Calculated properties

Formula	Space group	Case	Theory	Remark	Result
Ag2GeSe2S	Cmc21	-	HSE06+D3	-	average volume per atom 23.4 Å^3/atom
Na4Sn2Bi5(10-1) surface	P2/m	-	r2SCAN+rVV10	-	vacuum work function 3.68 eV
CaZn2Te3	Cc	-	r2SCAN+rVV10	-	lattice thermal conductivity along the a axis at room temperature from the Boltzmann transport equation with r2SCAN 0.81 W/mK; lattice contribution to the thermal conductivity along b at room temperature (Boltzmann transport, r2SCAN meta-GGA) 0.90 W/mK; r2SCAN BTE lattice thermal conductivity along c at room temperature 0.77 W/mK; MFP below which phonons contribute 50% of κ_lat at room temperature (r²SCAN, BTE) 4.6 nm; κL (avg., isotopically pure, 300 K, r2SCAN-BTE) 0.82 W/mK; 4-phonon to total scattering rate ratio for heat-carrying modes (phonon BTE, r2SCAN, 300 K) 18.0 %
Zr4NbC4	I4/m	-	r2SCAN	the magnetic order is undecided	largest site-resolved magnetic moment 0.13 Bohr magnetons; absolute value of the spin polarization at EF 5 %; E(lowest non-FM order) − E(FM) 3 meV per magnetic atom
Na2Pd4Ga3	Cmce	-	r2SCAN	-	formation energy from the elements -0.52 eV atom⁻¹
Na2HgF6(102) surface	Pnnm	-	r2SCAN	-	E_surf 0.25 J/m^2
MoIr2	Pnma	-	r2SCAN	-	formation energy from the elements -0.36 eV atom⁻¹
Sr3Si4	C2/c	-	r2SCAN	-	root mean square Fermi velocity 3.41 10⁵ m/s; Drude plasma frequency for E ∥ a 2.01 eV; unscreened plasma frequency along b 1.65 eV; ωp (E ∥ c) 3.16 eV
ilmenite NaBiO3	-	-	HSE06	-	highest Γ-point phonon frequency without LO–TO splitting (HSE06) 597 cm^-1; HSE06 differential Raman cross section per unit volume of the most intense peak above 50 cm⁻¹ 665.2 10⁻⁹ per cm and steradian; total Raman scattering efficiency above 50 cm⁻¹ (HSE06, LO modes excluded) 957.8 10⁻⁹ per cm and steradian; area of the dominant Raman line normalised to that of the whole spectrum, from the HSE06 hybrid functional 69 %; wavenumber of the most intense Raman band calculated with HSE06 587 cm^-1
Al2Te3	Cc	-	HSE06	-	total magnetic moment per atom 0.00 μB per atom
AgCuZnSnTe4	I-4	-	HSE06	-	theoretical smallest direct band-gap energy Eg,dir 0.43 eV
Tl2Ba3O6	I4/mmm	-	r2SCAN	-	formation energy from the elements -1.94 eV atom⁻¹
K5Na3Ta5Nb3O24	P1	-	HSE06	-	theoretical smallest direct band-gap energy Eg,dir 3.59 eV
NbCrGe	P-62m	spin polarization neglected	r2SCAN+rVV10	-	average volume per atom 14.5 Å^3/atom
LaWN3	R3c	-	HSE06	-	highest principal lattice thermal conductivity at room temperature from the Peierls–Boltzmann equation with the HSE06 hybrid functional 7.72 W/mK
MgC4N2H4Cl2(010) surface	Cmmm	-	r2SCAN	-	E_surf 0.07 J/m^2